Calculated properties

| Crystal | Space group | Method | Colour parameter L* | Color coordinate a* | Yellowness (b*) | Metric chroma C*ab |
|---|---|---|---|---|---|---|
| Ba₃Cu | P4/mmm, no. 123 | r2SCAN | 75 | 4 | 6 | 7 |
| ScPd3Au2 | Cmmm | r2SCAN | 77 | -2 | 0.00 | 2 |
| La₄SiPBr₂ | P2/m, no. 10 | r2SCAN+rVV10 | 55 | 1 | -5 | 5 |
| HfPd₃ | R3̄m, no. 166 | r2SCAN | 79 | -1 | -3 | 3 |
| K6InSn2 | R-3m | r2SCAN | 67 | 6 | -10 | 12 |
| AgZnSn | I4/mmm | r2SCAN | 90 | 1 | -1 | 1 |
| Rh₂FeAl | P4/mmm, no. 123 | r2SCAN | 80 | 0.00 | 1 | 1 |
| SrAu5Zn2 | Immm | r2SCAN | 90 | -4 | 9 | 9 |
| SrCuZnAl | R3m, no. 160 | r2SCAN | 77 | -1 | 7 | 7 |
| TiFeNiGa | F4̄3m, no. 216 | r2SCAN | 76 | 0.00 | 0.00 | 0.00 |
| ZnGa₉Al₂ | P4/mmm, no. 123 | r2SCAN | 97 | 0.00 | 0.00 | 1 |
| ScPTe | Pnma, no. 62 | r2SCAN | 76 | -1 | 0.00 | 1 |
| PdCuSn₂ | P2₁/m, no. 11 | r2SCAN | 86 | 1 | 4 | 4 |
| Sc4NiIn12 | Im-3m | r2SCAN | 83 | 1 | 2 | 2 |
| In₅Sn₇ | Pmm2, no. 25 | r2SCAN | 95 | 0.00 | 0.00 | 0.00 |
| RuRhIn2 | P4/mmm | r2SCAN | 74 | -1 | 4 | 4 |
| LaMg₃Zn₃ | P6₃/m, no. 176 | r2SCAN | 88 | 1 | -1 | 1 |
| Cu₆In | R3̄, no. 148 | r2SCAN | 85 | 5 | 14 | 15 |
| IrCuGa₂ | Cmme, no. 67 | r2SCAN | 77 | 1 | 0.00 | 1 |
| BaMgAuZn₂ | Imm2, no. 44 | r2SCAN | 83 | 9 | 4 | 9 |
| Sc2TiAl9 | P4/mmm | r2SCAN | 80 | -1 | 1 | 2 |
| LiY₄Ru₃ | P4/mmm, no. 123 | r2SCAN | 78 | -3 | 8 | 9 |
| Ti₅Co₄Ag | P4/mmm, no. 123 | r2SCAN | 74 | 2 | -5 | 5 |
| NbNi2B4 | Immm | r2SCAN | 76 | 0.00 | 6 | 6 |